Within GGA-PBE, AlIn₂Cu₃O₆ [C2/m] (at 12 GPa) is found to have a cell parameter a of 11.59 Å, a cell parameter along the b axis of 3.059 Å, a lattice parameter c of 9.333 Å, a ρ of 6.309 g/cm3, a mean NN distance of 1.884 Å and a minimum first-shell coordination distance d_min of O of 1.797 Å.

Within LDA, BiAlCr₂ [P2₁] (+2% biaxial strain in the (001) plane) is found to have a cell parameter a of 5.020 Å, a cell parameter along the b axis of 5.156 Å, a lattice parameter c of 4.845 Å, a ρ of 9.006 g/cm3, a mean NN distance of 2.533 Å and a minimum first-shell coordination distance d_min of Bi of 2.597 Å.

GeC [R-3m] was studied in PBE+D3(BJ), where its cell parameter a equals 3.227 Å, its ρ equals 4.537 g/cm3, its mean NN distance equals 1.863 Å, its minimum first-shell coordination distance d_min of Ge equals 1.863 Å and its first-shell Ge bond distance (max.) equals 1.863 Å.

GeSi₉ [I4̄] (-2.4% biaxial strain in the (001) plane) was studied in GGA-PBEsol, where its cell parameter a equals 8.415 Å, its lattice parameter c equals 5.555 Å, its ρ equals 2.747 g/cm3, its mean NN distance equals 2.334 Å, its minimum first-shell coordination distance d_min of Si equals 2.329 Å and its first-shell Si bond distance (max.) equals 2.373 Å.